First-principles data

Q: What does DFT (r2SCAN) give for a F substitutional on C in 3C-SiC in F-43m, cubic (charge state +3)?
A: The d(F–Si) to the closest Si atom is 1.90 Å and the distance from F to each of its 2nd to 4th closest Si neighbours is 2.30 Å.